{"formula": "Ta-Co-Ni compound TaCo2Ni", "sg": "I-4m2", "case": "(100) surface plane, film 5.4 angstroms in thickness", "xc": "HSE06", "calculated Eg [eV]": 0.0}